{"compound": "HgCdSe2", "space_group": "P3m1, No. 156", "system": "pressure: 3 GPa", "method": "MACE-MPA-0 (machine-learned potential)", "lowest ω_opt(Γ) (< 0 if imaginary) [1/cm]": 21.31}
{"compound": "Ba2ZrTiO6", "space_group": "P4mm, No. 99", "system": "ε_[100] = +1%, uniaxial", "method": "rigid-ion Morse (force field)", "lowest ω_opt(Γ) (< 0 if imaginary) [1/cm]": 104.5}